With HSE06-D3(BJ)//r²SCAN+rVV10, we obtain for the etch reaction NiCl2(s) + 2 CH3OH(g) → Ni(OCH3)2(g) + 2 HCl(g) of NiCl2(s) (R-3m) (remark: only r2SCAN+rVV10 has a lab check's verdict) an overall reaction energy per removed atom of 4.12 eV.
With rev-vdW-DF2//r²SCAN+rVV10, we obtain for the reaction Mg* + 2 HCl(g) + PMe3(g) → Mg vacancy holding 2 H + MgCl2(PMe3)(g) at a top Mg atom (originally bonded to 5 O) on bare MgO(100) surface (1.41 nm² surface cell) (remark: not checked against measurements) an overall reaction energy per removed atom of -0.02 eV.
Calculations on the reaction Al* + 3 F* + HBr(g) → Al vacancy + AlF2Br(g) + HF(g) at a top Al atom (originally bonded to 3 F and 3 O) on fluorinated α-Al2O3(0001) with 10.2 F/nm² (after surface restructuring, in a cell of 1.37 nm²) with r²SCAN+rVV10 (remark: this method missed its lab check on which materials etch; the starting site has a lower form; the surface has many rebuilt forms, and lower ones may exist) yield an overall reaction energy per removed atom of 4.94 eV.
With HSE06-D3(BJ)//r²SCAN+rVV10, we obtain for the reaction Sc* + 3 F* + 2 Ga(NMe2)3(g) → Sc vacancy + ScF(NMe2)2(g) + 2 GaF(NMe2)2(g) at a top Sc atom (originally bonded to 5 F) on ScF3(100), fivefold site (1.62 nm² surface cell) (remark: r2SCAN+rVV10 missed its lab check on which materials etch; the vacancy's form may be peculiar to r2SCAN+rVV10) an overall reaction energy per removed atom of 6.95 eV.